Calculated properties

* tetragonal strontium titanium oxide (#140), neutral strontium monovacancy (V$_{\mathrm{Sr}}$), 40-atom cell, from the pure elements: DFT (PBE) defect formation energy 8.31 eV